{"compound": "amorphous In-Ga-Zn oxide (In:Ga:Zn = 1:4:1)", "system": "O atom (bonded to 3 Ga at 1.85 to 1.94 Å), defect-free, quenched sample 5", "method": "r2SCAN with semicore states", "remark": "such values missed their lab check; a learned potential made the glass", "¹⁷O C_Q [MHz]": 4.07}
{"compound": "a-In–Ga–Zn–O with cation ratio In:Ga:Zn = 2:3:1", "system": "O atom (bonded to 2 In, 1 Ga and 1 Zn at 1.85 to 2.26 Å), pristine, quenched model 5", "method": "LAK on r2SCAN geometries", "remark": "such values missed their lab check; a learned potential made the glass", "¹⁷O C_Q [MHz]": 3.34}